two-layer Al2Te5 slab by r2SCAN+rVV10 (remark: this method failed a lab check: work of separation) → work of separation 0.257 J m-2
Fd-3m MgAl2O4(110) grown on Pbam Bi2Al4O9(100) by r2SCAN+rVV10 → work of separation 1.29 J m-2, shortest distance across the interface 1.76 Å, interface dipole potential 0.840 eV
R-3 CaSnO3(0001) with a P63mc BeO(0001)B overlayer, lattice match 2 by r2SCAN+rVV10 with HSE06 band edges → hole barrier from the film into the substrate -0.791 eV, electron barrier from the substrate into the film 4.00 eV
P2/c ScTaO4(110) with a Pnma YAlO3(001) overlayer, lattice match 2 by r2SCAN+rVV10 with HSE06 band edges → hole barrier from the film into the substrate 0.626 eV, electron barrier from the substrate into the film 2.19 eV
R-3m TlBiS2(0001) with a Fm-3m PbS(111) overlayer, lattice match 2 by r2SCAN+rVV10 with HSE06 band edges → hole barrier from the film into the substrate 0.278 eV, electron barrier from the substrate into the film 0.325 eV
Ir(001)/TiO2(101) (rutile type) stack by r2SCAN+rVV10 → interlayer distance at the interface 1.53 Å
AlC2Nb2Zr (space group No. 194) by DFT-r2SCAN → cell volume per atom 14.1 Å3/atom
P21/m Pt6Si5(001) grown on I4/mmm NbGa3(101) by r2SCAN+rVV10 → work of separation 3.05 J m-2, shortest distance across the interface 2.39 Å, interfacial contact potential 0.613 eV
Ba5BrSb3 (space group No. 193), partner: Mg(0001) by r2SCAN+rVV10 → r2SCAN+rVV10 work of adhesion W_ad with Mg(0001) 0.63 J m-2, ratio of work of adhesion to work of cohesion for the interface with Mg(0001) (DFT, r2SCAN+rVV10) 0.45, γ_int with Mg(0001) (r²SCAN+rVV10) 0.69 J m-2
Cd3F7Sb3Sr5 (space group No. 143) by r2SCAN+rVV10 → magnetic moment 0.00 Bohr magnetons per atom
β-Al0.5Ga1.5O3/β-Al1.5In0.25Ga0.25O3 on β-AlGaO3(001) by a dielectric-dependent hybrid + spin-orbit coupling → electron barrier from the first layer into the second layer 0.461 eV, calculated bandgap of the first layer 5.66 eV, calculated bandgap of the second layer 6.37 eV
Au2La4O9 (space group No. 114) by DFT-r2SCAN → shear modulus μ 46 GPa, elastic modulus (E) 120 GPa
F-43m LuNiSb(110) with a Fm-3m MgO(100) overlayer by r2SCAN+rVV10 with HSE06 band edges → hole barrier from the film into the substrate -4.11 eV, electron barrier from the substrate into the film 2.23 eV
I41/amd TiO2(112) with a F-43m ZnS(110) overlayer, lattice match 3 by r2SCAN+rVV10 with HSE06 band edges → hole barrier from the film into the substrate 2.34 eV, electron barrier from the substrate into the film 2.15 eV
Pnma Ca2Sn(100) with a P63mc AlN(10-10) overlayer by r2SCAN+rVV10 with HSE06 band edges → hole barrier from the film into the substrate -3.75 eV, electron barrier from the substrate into the film 1.52 eV
R-3m CuCrO2(1-102) with a Fm-3m LiBr(100) overlayer by r2SCAN+rVV10 with HSE06 band edges → hole barrier from the film into the substrate -1.56 eV, electron barrier from the substrate into the film 1.31 eV